Computed values

Al0.25Ga0.75N/Si3N4 heterostructure formed on the polar surfaces of Al0.25Ga0.75N, N atom (bonded to 1 Si at 1.94 Å and 3 Ga at 1.97 to 2.13 Å; 1.9 Å from the defect's centre; 0.6 Å into the Al0.25Ga0.75N from the interface at the N face (000-1) of Al0.25Ga0.75N) at a Si dangling bond (backed by three N) (charge +1; 0.6 Å into the amorphous Si3N4 from the interface at the N face (000-1) of Al0.25Ga0.75N) in a stack | HSE06 ΔSCF (remark: atoms' shifts narrowly missed their lab check; one small model of the interface) | N 1s binding energy minus its average over interior sites of the Al0.25Ga0.75N without the defect: 1.05 eV
β-Si3N4, sulfur replacing nitrogen (S_N), N site with 3 Si ligands, mean bond length 1.73 Å, net spin moment 1 μB when the charge is 0 and 0 μB when it is -1 | r2SCAN + one-dimensional multiphonon theory with HSE06 coupling (remark: one charge is never the lowest (negative U); such values missed their lab check badly, and real capture can be far faster) | σn (direct multiphonon, 300 K, q = 0): 5e-16 cm²
gas-phase dissociation IrMe(CO)⁺ → Ir(CO)⁺ + CH3 | ωB97M-V//ωB97X-D3(BJ) (remark: not checked against measurements; unsure, as CCSD(T) disagrees; includes a large, rough spin-orbit shift) | dissociation energy D_0: 2.87 eV
an isolated pair of neutral Nb and Mo atoms, lowest electronic state found, head-on collision, by centre-of-mass energy | scalar-relativistic PBE0 (remark: not checked against measurements) | minimum internuclear distance at a collision energy of 1 eV: 1.634 Å | minimum internuclear distance at a collision energy of 3 eV: 1.579 Å | minimum internuclear distance at a collision energy of 10 eV: 1.472 Å | minimum internuclear distance at a collision energy of 30 eV: 1.321 Å | minimum internuclear distance at a collision energy of 100 eV: 1.110 Å | minimum internuclear distance at a collision energy of 300 eV: 0.902 Å
surface reaction CH3C(O)CHCHCHC(ads) + O(ads) → CH2C(O)CHCHCHC(ads) + OH(ads) on Rh(211) | optB88-vdW//rev-vdW-DF2 (remark: not checked against measurements) | ΔE of reaction with adsorbates at infinite separation: 0.01 eV
WO(O2)3²⁻ (aq), roughly pentagonal bipyramidal, singlet, ligand bound by 6 O; ligand, in any protonation state: peroxide | ωB97M-V/SMD//B3LYP-D4 with no outer waters | HOMO energy level (E_HOMO): -8.941 eV | energy of the lowest unoccupied molecular orbital (which may be diffuse): 1.039 eV | ΔE_solv (continuum model): -863.5 kJ/mol | magnitude of the dipole moment with the center of mass as origin: 2.24 D
solution-phase reaction Cl2 + Ge(OH)2(SiH3)2 → GeCl(OH)2(SiH3) + SiH3Cl (solvent: water), 1 M in pure H2O, no dissociation, no explicit solvent waters | r2SCAN-D4/SMD//B3LYP-D4 (remark: checked against only a few measurements) | Gibbs free energy change for the reaction at 25 °C: -351.2 kJ/mol
isolated neutral H–In diatomic system, lowest-energy spin-unrestricted solution found | scalar-relativistic r2SCAN | total spin squared ⟨S²⟩ at an interatomic distance of 0.25 Å: 2.00 | total spin squared ⟨S²⟩ at an interatomic distance of 0.3 Å: 2.00 | total spin squared ⟨S²⟩ at an interatomic distance of 0.35 Å: 2.00 | total spin squared ⟨S²⟩ at an interatomic distance of 0.4 Å: 2.00 | total spin squared ⟨S²⟩ at an interatomic distance of 0.45 Å: 2.00 | total spin squared ⟨S²⟩ at an interatomic distance of 0.5 Å: 2.00
gas-phase reaction e + TiF2Cl → TiF2 + Cl⁺ + 2e | r2SCAN-D4//ωB97X-D3(BJ) (remark: not checked against measurements) | minimum energy thermochemically required for the reaction at 0 K: 17.95 eV
gaseous Co(CO)(NO)(PF3)⁺, doublet, cation of: carbonyl(nitrosyl)(trifluorophosphine)cobalt | ωB97X-D3(BJ) | Co–C distance: 1.958 Å | Co–N distance: 1.791 Å | Co–P distance: 2.277 Å | angle between the Co–C and Co–N bonds: 133 ° | angle between the Co–C and Co–P bonds: 102 ° | angle between the Co–N and Co–P bonds: 125 °
gas-phase dissociative electron attachment e⁻ + GaMe(SMe) → Ga(SMe) + CH3⁻ | CCSD(T)//ωB97X-D3(BJ) (remark: not checked against measurements) | minimum energy thermochemically required for the reaction at 0 K: 1.10 eV
an isolated pair of neutral Ar and Lu atoms, lowest electronic state found, classical scattering by the repulsive part of the potential, by centre-of-mass energy | scalar-relativistic LDA (remark: not checked against measurements) | momentum-transfer cross section at 100 eV: 4.24 Å² | momentum-transfer cross section at 300 eV: 2.56 Å² | momentum-transfer cross section at 1000 eV: 1.35 Å² | momentum-transfer cross section at 3000 eV: 0.704 Å²
molybdenum (110) surface, bare before adsorption, with 14.3 × 10¹⁴ S atoms/cm² adsorbed, removal of one surface atom as MoS(g), in-plane supercell area: 0.84 nm2 | rev-vdW-DF2//r2SCAN+rVV10 (remark: not checked against measurements; a rebuilt layer, which a real surface needn't reach; an upper bound) | E_removal (easiest site found, any ligands from the surface): 6.28 eV
net deposition reaction MoF6 (g) + 7⁄2 SiH3Cl (g) -> MoSi2 (s) + 3⁄2 SiF4 (g) + 7⁄2 H2 (g) + 7⁄2 HCl (g) | rev-vdW-DF2 (remark: this method missed its lab check, putting depositions too far uphill) | reaction energy without zero-point or thermal corrections: -5.46 eV | Gibbs reaction energy at 200 °C, all gases at 1 bar each: -7.56 eV | Gibbs reaction energy at 300 °C, all gases at 1 bar each: -7.96 eV | Gibbs reaction energy at 400 °C, all gases at 1 bar each: -8.37 eV
hexagonal TaSi2 in P6_222, titanium replacing tantalum (Ti_Ta) | optB86b-vdW on r2SCAN geometries (remark: not checked against measurements) | solution energy of Ti relative to bulk Ti and bulk Ta: -0.44 eV
amorphous InGaZnO4 of low density (4.75 g/cm³), In atom (with a share of the trapped electrons; neighbours O at 2.12, 2.14, 2.16 and 2.33 Å; nearest metal In at 2.90 Å; 3.68 Å from the defect) at an O vacancy holding one H (charge -1; as H on metal; the missing O was bonded to 3 In; nearest metals In at 2.0 Å, In at 2.2 Å, In at 2.3 Å, Ga at 3.2 Å and Zn at 3.6 Å) | r2SCAN meta-GGA (remark: not checked against measurements; a learned potential made the glass; it may ionize in a larger cell; metals trap two of the electrons, and in HSE06 such forms are almost never as stable as charge +1; without the cell's charged background, about 0.2 eV higher per unit of positive charge; with the core hole its sign may differ) | initial-state indium 1s core-electron binding energy minus its mean value in the film without defects: -0.02 eV | initial-state In 1s core-level binding energy shift relative to the same atom in the defect-free structure: -0.38 eV